First-principles data

| Formula | Space group | Case | experiment | Functional | Remark | Result |
|---|---|---|---|---|---|---|
| Ba2PdSn6 (102) | Amm2 | - | - | r²SCAN | - | surface formation energy 0.5 J m⁻² |
| Zr6Co2N | P21/c | (10-4) surface, no spin | - | r²SCAN | - | surface formation energy 1.9 J m⁻² |
| Ca2BiScO6 | P2_1/c | - | - | DD-r2SCANH with spin-orbit coupling | - | calculated VBM–CBM gap 4.6 eV |
| SrSn(PO4)2 | C2/c | - | - | r²SCAN | - | bulk modulus 74 GPa |
| Mn2In2O7 | Fd-3m | - | - | r²SCAN | - | magnetization M 0.5 μB per atom |
| Ni2Zn3Si | Fd-3m | - | - | r2SCAN with the coupling to phonons | - | linear specific heat coefficient γel (r2SCAN, incl. any SOC correction) 5.32 mJ/(mol K²) |
| KSnSb | P63mc | - | - | r2SCAN's bands fitted to HSE06's (with spin-orbit coupling) | - | band gap used in the calculation (HSE06 with spin-orbit coupling) 0.65 eV |
| Ti3PbO | Cmcm | - | - | revTPSS | - | mass density 7.99 g cm⁻³; DOS at the Fermi level 0.83 per eV per atom |
| MgSnP2 (110) | I-42d | - | - | HSE06, as a correction to r2SCAN | about 0.4 eV less on a face of like energy | HSE06-calculated ionization energy (IE) 5.84 eV; depth of the HSE06 conduction band minimum below the vacuum level 3.72 eV |
| MgCd2Se3 | Imm2 | - | - | ensemble Monte Carlo (on r2SCAN's valleys corrected by HSE06) | - | (v_peak − vd(2E_peak))/v_peak for electrons 32 %; maximum electron drift velocity 1.78 10⁷ cm/s; field strength at which the electron drift velocity rises to 90% of its maximum 32 kV/cm; electron drift mobility in the field direction from Monte Carlo simulation 580 cm²/(V s); field strength at which the electron drift velocity vd peaks 41 kV/cm; average carrier energy for electrons under a 100 kV/cm applied field 1.234 eV |
| ilmenite-type MgSnO3 | R-3 | - | MgSnO3 (phase not stated): thermal conductivity 0.0808 W/(cm K), or 8.08 W/(m K) (321.7 K, bulk density 5.18 g/cm3, water absorption 0.26%) | Boltzmann equation in r2SCAN+rVV10 | - | fraction of the phonon thermal conductivity carried by interband tunneling at 300 K (r2SCAN BTE) 1.84 %; lattice thermal conductivity anisotropy ratio κ_max/κ_min at 300 K (BTE, r2SCAN) 1.06; minimum over directions of the lattice thermal conductivity κl at 300 K from r2SCAN Boltzmann transport 14.22 W/m·K; r2SCAN BTE mode-averaged phonon linewidth normalized by frequency at 300 K 1.18 %; average κL at 300 K (BTE, r2SCAN) 14.78 W/m·K; orientationally averaged lattice contribution to the thermal conductivity for a crystallite size of 20 nm at 300 K (vdW-corrected r2SCAN) 4.2 W/m·K |
| CuMnVO4 | Cmcm | - | - | r²SCAN | - | energy of the first peak relative to the first inflection point 0.6 eV |
| Bi3TeS2 | P-3m1 | - | - | HSE06, intrinsic part, bands filled at 300 K | - | spin Hall conductivity σSH from the HSE06 hybrid functional 77 ħ/e S/cm; unconventional spin Hall conductivity (HSE06, spin polarisation along the spin flow) 142 ħ/e S/cm |
| Tl2HgSnS4 | I-42m | - | density 6.876 g/cm³ (tetragonal, calculated from X-ray cell) | r2SCAN+rVV10 | - | mass density 6.98 g cm⁻³; decomposition energy (negative if stable) 15 meV per atom; cohesive energy of the solid 3.09 eV per atom |
| Sr2Ag12Al5 | R-3m | - | - | r²SCAN | - | electrical resistivity of a square nanowire 8 nm wide at 300 K (r2SCAN, with any SOC correction) 43.9 μΩ cm; Drude momentum relaxation time of electrons at 300 K in r2SCAN, with any spin-orbit coupling correction included 16.8 fs; phonon-limited resistivity at 77 K from the Ziman formula (r2SCAN, including any spin-orbit correction) 3.10 μΩ cm; ωp (r2SCAN + SOC correction, if any) 4.09 eV; temperature coefficient of the phonon-limited resistivity at 300 K (r2SCAN, with any spin-orbit correction) 0.357 % per K; resistivity anisotropy ρ_max/ρ_min (r2SCAN, with any spin-orbit correction) 1.18 |
| Ba2BiInS5 | Cmc2_1 | - | density 5.118 g/cm³ (single crystal, 293 K, X-ray density, single-crystal X-ray diffraction) | r2SCAN+rVV10 | - | mass density 5.15 g cm⁻³; decomposition energy (negative if stable) -21 meV per atom; cohesive energy of the solid 4.30 eV per atom |